{"compound": "SiO2", "space_group": "Cmcm", "system": "-0.5% equibiaxial strain in (100)", "method": "PBEsol", "elastic strain energy [meV/atom]": 0.112, "average in-plane stress (σxx + σyy)/2 (tensile > 0) [GPa]": -0.270}
{"compound": "ordered Ta0.5Nb0.5Ru", "space_group": "P4/mmm", "system": "-3% equibiaxial strain in (100)", "method": "PET-OMat-S (machine-learned potential)", "elastic strain energy [meV/atom]": 30.90, "average in-plane stress (σxx + σyy)/2 (tensile > 0) [GPa]": -9.315}
{"compound": "zinc-blende HgSe", "space_group": "F-43m", "system": "-2.4% biaxial strain in the (111) plane", "method": "r2SCAN", "elastic strain energy [meV/atom]": 8.447, "average in-plane stress (σxx + σyy)/2 (tensile > 0) [GPa]": -1.907}
{"compound": "NbRuCoAl", "space_group": "P4mm", "system": "-2.4% equibiaxial strain in (001)", "method": "r2SCAN", "remark": "doubtful", "elastic strain energy [meV/atom]": 17.83}
{"compound": "Co2InSb", "space_group": "P21", "system": "+0.75% uniaxial strain along [001]", "method": "PBEsol", "elastic strain energy [meV/atom]": 0.336, "uniaxial tensile stress (negative in compression) [GPa]": 0.980}
{"compound": "ordered Si0.5Ge0.5", "space_group": "Cm", "system": "under uniaxial strain of -3% in the [100] direction", "method": "PET-OMat-S (machine-learned potential)", "elastic strain energy [meV/atom]": 9.728, "uniaxial tensile stress (negative in compression) [GPa]": -4.383}
{"compound": "In4Al2As5Sb", "space_group": "Cm", "system": "-2% biaxial strain in the (100) plane", "method": "r2SCAN", "elastic strain energy [meV/atom]": 8.486, "average in-plane stress (σxx + σyy)/2 (tensile > 0) [GPa]": -2.495}
{"compound": "Mg3Cd4HgSe8", "space_group": "Pm", "system": "+1% biaxial strain in the (010) plane", "method": "SevenNet-0 (machine-learned potential)", "elastic strain energy [meV/atom]": 1.141, "average in-plane stress (σxx + σyy)/2 (tensile > 0) [GPa]": 0.639}